First-principles data

orthorhombic Cs3KPd2H4 in Amm2 | DFT (PBEsol) | electron band mass: 0.37 m_e
orthorhombic VGeO4 in Pmmm | DFT (r2SCAN) | D(E) averaged from about 0.4 eV below to about 0.4 eV above E_F: 0.249 states/eV per atom | spin polarisation in the vicinity of the Fermi level: 99.51 % | largest local magnetic moment (spin contribution): 0.998 μB | energy difference ΔE with respect to the I41md ordered configuration: 10.88 meV per atom
trigonal In3Al3P5Sb in P3m1, biaxial ε_∥ = -3%, (10-10) plane | MACE-MPA-0 (machine-learned potential) | cell volume per atom: 23.9 Å^3/atom
InGa2 in I4/mmm, on the lattice of InSn2 | DFT (PBEsol) | average nearest-neighbor distance: 3.097 Å | average Ga-site bond length (12 nearest neighbors): 3.286 Å
Ag5PdAl9 in R3, +2.4% biaxial strain in the (10-10) plane | DFT (PBEsol) | cell volume per atom: 17.5 Å^3/atom
orthorhombic Mg2Zn2S3Te in Pmmm | DFT (PBEsol) | formation energy per atom: -0.84 eV/atom
HfAgSiAs in P4/nmm | MACE-MPA-0 (machine-learned potential) | cell volume per atom: 17.6 Å^3/atom
monoclinic Hf2Zr2Se7Te in Cm | r2SCAN+D3(BJ) | cell volume per atom: 26.2 Å^3/atom
RbSc2TlSe4 in P-6m2, on the lattice of RbY2TlSe4 | hybrid DFT (HSE06) | computed minimum direct band gap: 2.619 eV | orientationally averaged effective hole mass (harmonic average): 0.655 m_e
cubic La2AgGa in Fm-3m | optB86b-vdW | cell volume per atom: 26.8 Å^3/atom
Ga4B3N7 in R3m | DFT (PBEsol) | c33: 617.7 GPa | c44: 112.0 GPa | Poisson's ratio ν_H in the Hill approximation: 0.302 | Vickers hardness (empirical model): 16.12 GPa | longitudinal sound velocity v_l (polycrystalline): 8.348 km/s | aggregate shear-wave velocity V_S: 4.443 km/s
trigonal CoPdNiSi6 in P3m1 | HSE12s | computed band gap E_g: 0.00 eV
Ga4NbSe8 in C2/m | DFT (PBEsol) | D(E) averaged from about 0.4 eV below to about 0.4 eV above E_F: 0.226 states/eV per atom
cubic hafnium orthosilicate (HfSiO4) in F-43m | DFT (PBEsol) | softest optical mode frequency at q = 0 (negative if unstable): 49.42 1/cm
Mg3VNi4 in R-3m | DFT (PBEsol) | computed band gap E_g: 0.00 eV
tetragonal Nb7Mo in I4/mmm | HSEsol (remark: doubtful: the k-mesh, or the interpolation on it, may be too coarse) | c11: 207.1 GPa | c12: 238.7 GPa | c44: -9.77 GPa